| crystal | case | method | remark | result |
|---|---|---|---|---|
| bare (110) face of molybdenum | tricarbonyl(cycloheptatriene)molybdenum adsorbed on a full inhibitor layer of pyridine (bound by pyridine → C5H4N* + ½ H2; 4.6 per nm²), 1.54 nm² cell | transition-state theory on optB88-vdW//r2SCAN+rVV10 | not checked against measurements; with estimated vibrations | Arrhenius activation energy of molecular desorption at 250 °C 0.62 eV; 150 °C rate constant for desorption as the intact molecule, as log10(k/s⁻¹) 10.5; 250 °C rate constant for desorption as the intact molecule, as log10(k/s⁻¹) 12.0; 350 °C rate constant for desorption as the intact molecule, as log10(k/s⁻¹) 12.9 |
| alpha-BeO | interstitial P | DD-RSH-CAM | a lower state may be missing; the guest may have taken a host atom's site; the host's gap may be too wide; this method missed its lab check | (3+/+) transition level above the valence band 5.18 eV; (3+/+) transition level below the conduction band 6.49 eV; (−/3−) transition level above the valence band 8.18 eV; (−/3−) transition level below the conduction band 3.49 eV |